Calculated properties

compound  system  theory  remark  result
pair of neutral Se and Te atoms in vacuum  lowest electronic state found, classical scattering by the repulsive part of the potential, by centre-of-mass energy  scalar-relativistic ωB97M-V  not checked against measurements  momentum-transfer cross section (at 100 eV) 5.04 Å²; momentum-transfer cross section (at 300 eV) 3.15 Å²; momentum-transfer cross section (at 1000 eV) 1.75 Å²; momentum-transfer cross section (at 3000 eV) 0.914 Å²
pair of neutral Na and Xe atoms in vacuum  lowest electronic state found, classical scattering by the repulsive part of the potential, by centre-of-mass energy  scalar-relativistic LDA  not checked against measurements  momentum-transfer cross section (at 100 eV) 3.86 Å²; momentum-transfer cross section (at 300 eV) 2.25 Å²; momentum-transfer cross section (at 1000 eV) 1.12 Å²
pair of neutral Sr and Hf atoms in vacuum  lowest electronic state found, classical scattering by the repulsive part of the potential, by centre-of-mass energy  scalar-relativistic MP2  not checked against measurements  momentum-transfer cross section (at 100 eV) 5.06 Å²; momentum-transfer cross section (at 300 eV) 3.21 Å²; momentum-transfer cross section (at 1000 eV) 1.81 Å²; momentum-transfer cross section (at 3000 eV) 1.01 Å²
pair of neutral Rb and Ag atoms in vacuum  lowest electronic state found, classical scattering by the repulsive part of the potential, by centre-of-mass energy  scalar-relativistic Hartree-Fock  not checked against measurements  momentum-transfer cross section (at 100 eV) 4.86 Å²; momentum-transfer cross section (at 300 eV) 3.09 Å²; momentum-transfer cross section (at 1000 eV) 1.75 Å²; momentum-transfer cross section (at 3000 eV) 0.913 Å²
pair of neutral Ge and La atoms in vacuum  lowest electronic state found, classical scattering by the repulsive part of the potential, by centre-of-mass energy  scalar-relativistic ωB97M-V  not checked against measurements  momentum-transfer cross section (at 100 eV) 5.06 Å²; momentum-transfer cross section (at 300 eV) 3.11 Å²; momentum-transfer cross section (at 1000 eV) 1.71 Å²; momentum-transfer cross section (at 3000 eV) 0.901 Å²
pair of neutral Ar and Ag atoms in vacuum  lowest electronic state found, classical scattering by the repulsive part of the potential, by centre-of-mass energy  scalar-relativistic PBE0  not checked against measurements  momentum-transfer cross section (at 100 eV) 4.03 Å²; momentum-transfer cross section (at 300 eV) 2.45 Å²; momentum-transfer cross section (at 1000 eV) 1.32 Å²; momentum-transfer cross section (at 3000 eV) 0.647 Å²
pair of neutral Ar and As atoms in vacuum  lowest electronic state found, classical scattering by the repulsive part of the potential, by centre-of-mass energy  scalar-relativistic ωB97M-V  not checked against measurements  momentum-transfer cross section (at 100 eV) 3.87 Å²; momentum-transfer cross section (at 300 eV) 2.23 Å²; momentum-transfer cross section (at 1000 eV) 1.09 Å²; momentum-transfer cross section (at 3000 eV) 0.527 Å²
pair of neutral Na and Pd atoms in vacuum  lowest electronic state found, classical scattering by the repulsive part of the potential, by centre-of-mass energy  scalar-relativistic Hartree-Fock  not checked against measurements  momentum-transfer cross section (at 100 eV) 3.44 Å²; momentum-transfer cross section (at 300 eV) 2.02 Å²; momentum-transfer cross section (at 1000 eV) 1.00 Å²; momentum-transfer cross section (at 3000 eV) 0.474 Å²
pair of neutral Cd and Pt atoms in vacuum  lowest electronic state found, classical scattering by the repulsive part of the potential, by centre-of-mass energy  scalar-relativistic ωB97M-V  not checked against measurements  momentum-transfer cross section (at 100 eV) 5.58 Å²; momentum-transfer cross section (at 300 eV) 3.65 Å²; momentum-transfer cross section (at 1000 eV) 2.11 Å²; momentum-transfer cross section (at 3000 eV) 1.19 Å²
pair of neutral Cr and Zn atoms in vacuum  lowest electronic state found, classical scattering by the repulsive part of the potential, by centre-of-mass energy  scalar-relativistic r²SCAN  not checked against measurements  momentum-transfer cross section (at 100 eV) 3.49 Å²; momentum-transfer cross section (at 300 eV) 2.07 Å²; momentum-transfer cross section (at 1000 eV) 1.07 Å²; momentum-transfer cross section (at 3000 eV) 0.562 Å²
an isolated pair of neutral Ti and Zn atoms  lowest electronic state found, classical scattering by the repulsive part of the potential, by centre-of-mass energy  scalar-relativistic PBE0  not checked against measurements  momentum-transfer cross section (at 100 eV) 3.44 Å²; momentum-transfer cross section (at 300 eV) 2.03 Å²; momentum-transfer cross section (at 1000 eV) 1.05 Å²; momentum-transfer cross section (at 3000 eV) 0.543 Å²
pair of neutral Al and Ar atoms in vacuum  lowest electronic state found, classical scattering by the repulsive part of the potential, by centre-of-mass energy  scalar-relativistic MP2  not checked against measurements; less sure, as one determinant describes the pair poorly  momentum-transfer cross section (at 3000 eV) 0.305 Å²
pair of neutral Te and Cs atoms in vacuum  lowest electronic state found, classical scattering by the repulsive part of the potential, by centre-of-mass energy  scalar-relativistic PBE0  not checked against measurements  momentum-transfer cross section (at 100 eV) 6.48 Å²; momentum-transfer cross section (at 300 eV) 3.98 Å²; momentum-transfer cross section (at 1000 eV) 2.18 Å²; momentum-transfer cross section (at 3000 eV) 1.15 Å²
an isolated pair of neutral S and Se atoms  lowest electronic state found, classical scattering by the repulsive part of the potential, by centre-of-mass energy  scalar-relativistic Hartree-Fock  not checked against measurements  momentum-transfer cross section (at 100 eV) 3.73 Å²; momentum-transfer cross section (at 300 eV) 2.15 Å²; momentum-transfer cross section (at 1000 eV) 1.06 Å²; momentum-transfer cross section (at 3000 eV) 0.501 Å²
pair of neutral Ni and Sr atoms in vacuum  lowest electronic state found, classical scattering by the repulsive part of the potential, by centre-of-mass energy  scalar-relativistic r²SCAN  not checked against measurements  momentum-transfer cross section (at 100 eV) 3.67 Å²; momentum-transfer cross section (at 300 eV) 2.36 Å²; momentum-transfer cross section (at 1000 eV) 1.35 Å²; momentum-transfer cross section (at 3000 eV) 0.703 Å²
pair of neutral Kr and Pt atoms in vacuum  lowest electronic state found, classical scattering by the repulsive part of the potential, by centre-of-mass energy  scalar-relativistic MP2  not checked against measurements  momentum-transfer cross section (at 100 eV) 4.95 Å²; momentum-transfer cross section (at 300 eV) 3.26 Å²; momentum-transfer cross section (at 1000 eV) 1.88 Å²; momentum-transfer cross section (at 3000 eV) 1.03 Å²
pair of neutral Cr and Mn atoms in vacuum  lowest electronic state found, classical scattering by the repulsive part of the potential, by centre-of-mass energy  scalar-relativistic CCSD(T)  not checked against measurements; less sure, as one determinant describes the pair poorly  momentum-transfer cross section (at 100 eV) 2.78 Å²; momentum-transfer cross section (at 300 eV) 1.76 Å²; momentum-transfer cross section (at 1000 eV) 0.989 Å²; momentum-transfer cross section (at 3000 eV) 0.510 Å²
isolated neutral In–In atom pair  lowest electronic state found, classical scattering by the repulsive part of the potential, by centre-of-mass energy  scalar-relativistic r²SCAN  not checked against measurements  momentum-transfer cross section (at 100 eV) 5.44 Å²; momentum-transfer cross section (at 300 eV) 3.57 Å²; momentum-transfer cross section (at 1000 eV) 1.99 Å²; momentum-transfer cross section (at 3000 eV) 1.09 Å²
an isolated pair of neutral Pd and Sb atoms  lowest electronic state found, classical scattering by the repulsive part of the potential, by centre-of-mass energy  scalar-relativistic MP2  not checked against measurements  momentum-transfer cross section (at 100 eV) 5.31 Å²; momentum-transfer cross section (at 300 eV) 3.51 Å²
pair of neutral N and Kr atoms in vacuum  lowest electronic state found, classical scattering by the repulsive part of the potential, by centre-of-mass energy  scalar-relativistic r²SCAN  not checked against measurements  momentum-transfer cross section (at 100 eV) 2.60 Å²; momentum-transfer cross section (at 300 eV) 1.51 Å²; momentum-transfer cross section (at 1000 eV) 0.688 Å²; momentum-transfer cross section (at 3000 eV) 0.300 Å²
pair of neutral Si and Cd atoms in vacuum  lowest electronic state found, classical scattering by the repulsive part of the potential, by centre-of-mass energy  scalar-relativistic ωB97M-V  not checked against measurements  momentum-transfer cross section (at 100 eV) 3.77 Å²; momentum-transfer cross section (at 300 eV) 2.33 Å²; momentum-transfer cross section (at 1000 eV) 1.18 Å²; momentum-transfer cross section (at 3000 eV) 0.567 Å²
pair of neutral V and In atoms in vacuum  lowest electronic state found, classical scattering by the repulsive part of the potential, by centre-of-mass energy  scalar-relativistic MP2  not checked against measurements; less sure, as one determinant describes the pair poorly  momentum-transfer cross section (at 100 eV) 4.44 Å²; momentum-transfer cross section (at 300 eV) 2.66 Å²; momentum-transfer cross section (at 1000 eV) 1.42 Å²; momentum-transfer cross section (at 3000 eV) 0.739 Å²
an isolated pair of neutral Ar and W atoms  lowest electronic state found, classical scattering by the repulsive part of the potential, by centre-of-mass energy  scalar-relativistic r²SCAN  not checked against measurements  momentum-transfer cross section (at 100 eV) 4.29 Å²; momentum-transfer cross section (at 300 eV) 2.62 Å²; momentum-transfer cross section (at 1000 eV) 1.41 Å²; momentum-transfer cross section (at 3000 eV) 0.725 Å²
pair of neutral F and Hf atoms in vacuum  lowest electronic state found, classical scattering by the repulsive part of the potential, by centre-of-mass energy  scalar-relativistic Hartree-Fock  not checked against measurements  momentum-transfer cross section (at 100 eV) 2.93 Å²; momentum-transfer cross section (at 300 eV) 1.80 Å²; momentum-transfer cross section (at 1000 eV) 0.958 Å²; momentum-transfer cross section (at 3000 eV) 0.472 Å²